With derived from AMSET without the carriers' screening of phonons (r2SCAN's bands fitted to HSE06's, with spin-orbit coupling), and from the phonons' Boltzmann equation (r2SCAN), we obtain for ScIn3S6 in R3 a ZT_max (p-type, T = 900 K, κph scaled from 300 K) of 0.58. With derived from AMSET without the carriers' screening of phonons (r2SCAN's bands fitted to HSE06's, with spin-orbit coupling), and from the phonons' Boltzmann equation (r2SCAN+rVV10), we obtain for magnesium hydroxyfluoride (Mg(OH)F) in Pnma a ZT_max (p-type, T = 900 K, κph scaled from 300 K) of 0.052. Calculations on In2TeSe2 in I41md with derived from AMSET without the carriers' screening of phonons (r2SCAN's bands fitted to HSE06's, with spin-orbit coupling), and from the phonons' Boltzmann equation (r2SCAN+rVV10) yield a ZT_max (p-type, T = 900 K, κph scaled from 300 K) of 0.387. With derived from AMSET without the carriers' screening of phonons (r2SCAN's bands fitted to HSE06's, with spin-orbit coupling), and from the phonons' Boltzmann equation (r2SCAN), we obtain for Li2SrSiO4 in P3121 a ZT_max (p-type, T = 900 K, κph scaled from 300 K) of 0.0445. Calculations on GeSiO3 in R-3 with derived from AMSET without the carriers' screening of phonons (r2SCAN's bands fitted to HSE06's, with spin-orbit coupling), and from the phonons' Boltzmann equation (r2SCAN+rVV10) yield a ZT_max (p-type, T = 900 K, κph scaled from 300 K) of 0.0349.